Computed values

P in the Cu (fcc) Σ27 (115)[11̄0] symmetric tilt grain boundary, 1.0 solute atoms per nm² | r2SCAN meta-GGA (remark: this method missed its lab check; may depend on the cell's size) | segregation energy from its most stable site in bulk Cu (negative if bound) (most stable site) -0.28 eV